DFT results

amorphous InGaZnO4 with a low mass density of 4.75 g cm⁻³, In atom (bonded to 5 O; 3.87 Å from the defect) at an O vacancy holding one H (charge -1; as H on metal; the missing O was bonded to 1 In, 1 Ga and 1 Zn; nearest metals Zn at 1.6 Å, Ga at 2.0 Å, In at 2.5 Å, Ga at 3.2 Å and Zn at 3.7 Å) | LAK on r2SCAN geometries (remark: such values missed their lab check, which had only other elements; a learned potential made the glass; metals trap two of the electrons, and in HSE06 such forms are almost never as stable as charge +1) | quadrupole coupling C_Q of ¹¹⁵In: -201 MHz
amorphous oxide with a metal composition of In:Ga:Zn = 2:1:1, In atom (bonded to 5 O; 4.00 Å from the defect) at interstitial H (charge -1; as a hydroxyl; nearest metals In at 2.5 Å, Zn at 2.5 Å, In at 2.6 Å, In at 2.6 Å and Zn at 2.7 Å) | LAK on r2SCAN geometries (remark: such values missed their lab check, which had only other elements; a learned potential made the glass; metals trap two of the electrons, and in HSE06 such forms are almost never as stable as charge +1) | quadrupole coupling C_Q of ¹¹⁵In: 189 MHz
amorphous oxide with a metal composition of In:Ga:Zn = 5:1:3, In atom (bonded to 5 O; 2.57 Å from the defect) at interstitial H (charge +1; as a hydroxyl; nearest metals Zn at 2.3 Å, In at 2.6 Å, In at 2.7 Å, In at 2.8 Å and In at 2.9 Å) | LAK on r2SCAN geometries (remark: such values missed their lab check, which had only other elements; a learned potential made the glass) | quadrupole coupling C_Q of ¹¹⁵In: -80 MHz
amorphous oxide with a metal composition of In:Ga:Zn = 4:2:3, In atom (bonded to 5 O; 3.96 Å from the defect) at an O vacancy (charge +2; the missing O was bonded to 1 In, 1 Ga and 1 Zn; nearest metals Zn at 2.1 Å, Ga at 2.4 Å, In at 2.5 Å, In at 3.0 Å and Zn at 3.0 Å) | HSE06 on r2SCAN geometries (remark: such values missed their lab check, which had only other elements; a learned potential made the glass) | quadrupole coupling C_Q of ¹¹⁵In: -241 MHz
amorphous In2O3, In atom (with a share of the trapped electrons; neighbours O at 2.08, 2.11, 2.19 and 2.45 Å; nearest metal In at 2.73 Å; 3.54 Å from the defect) at interstitial H (charge -1; as a hydroxyl; nearest metals In at 2.6 Å, In at 2.7 Å, In at 2.8 Å, In at 2.9 Å and In at 3.0 Å) | HSE06 on r2SCAN geometries (remark: such values missed their lab check, which had only other elements; a learned potential made the glass; metals trap two of the electrons, and in HSE06 such forms are almost never as stable as charge +1; includes a lasting rearrangement of the glass) | quadrupole coupling C_Q of ¹¹⁵In: -311 MHz | field-gradient asymmetry η: 0.47
amorphous In-Ga-Zn oxide (In:Ga:Zn = 2:1:2), In atom (bonded to 4 O and 1 H; to 5 O without the defect; 2.06 Å from the defect) at interstitial H (charge -1; as H on metal; nearest metals Zn at 1.6 Å, In at 2.1 Å, Zn at 2.5 Å, Ga at 2.5 Å and Zn at 3.2 Å) | HSE06 on r2SCAN geometries (remark: such values missed their lab check, which had only other elements; a learned potential made the glass; usually not the lowest form at this charge; includes a lasting rearrangement of the glass) | quadrupole coupling C_Q of ¹¹⁵In: -196 MHz
amorphous InZnO_x (In/Zn = 2/1), In atom (bonded to 6 O at 2.11 to 2.34 Å), defect-free, quenched sample 1 | HSE06 on r2SCAN geometries (remark: such values missed their lab check, which had only other elements; a learned potential made the glass) | quadrupole coupling C_Q of ¹¹⁵In: 199 MHz
amorphous oxide with a metal composition of In:Ga:Zn = 2:3:1, In atom (bonded to 6 O; 2.77 Å from the defect) at interstitial H (charge -1; as a hydroxyl; nearest metals Ga at 2.3 Å, Ga at 2.4 Å, Ga at 2.5 Å, In at 2.5 Å and In at 2.8 Å) | LAK on r2SCAN geometries (remark: such values missed their lab check, which had only other elements; a learned potential made the glass; it may ionize in a larger cell; metals trap two of the electrons, and in HSE06 such forms are almost never as stable as charge +1) | quadrupole coupling C_Q of ¹¹⁵In: -93 MHz